First-principles data

cobalt(110) [Fm-3m, cubic], 8.6 Å thick film by DFT-PBEsol => density of states N(E) averaged over approximately E_F ± 0.2 eV 1.134 states/eV per atom, degree of spin polarisation around E_F -71.20 %, highest spin magnetic moment among all atomic sites 1.823 Bohr magnetons
HfMoP2 [Imm2, orthorhombic] by DFT-PBE => length of lattice vector a 3.264 Å, unit cell dimension b 3.428 Å, length of lattice vector c 11.60 Å, ρ 8.610 g cm⁻³, nearest-neighbor distance averaged over all atoms 2.510 Å, shortest interatomic contact 2.452 Å
2H-silver gallium oxide [P63/mmc, hexagonal] by HSE06+D3(BJ) => calculated width of the largest electronic gap close to E_F 1.937 eV, calculated HOMO-LUMO gap 1.937 eV; vs experiment: AgGaO2 (α, delafossite, R-3m): band gap 2.38 eV
Al2GaInN4 [Pm, monoclinic], neutral point defect V(N) (next to 3 Al and 1 Ga), 32-atom supercell, referenced to the pure elements by LAK (remark: doubtful: it includes the strain energy of another functional's geometry) => formation energy E_f 6.08 eV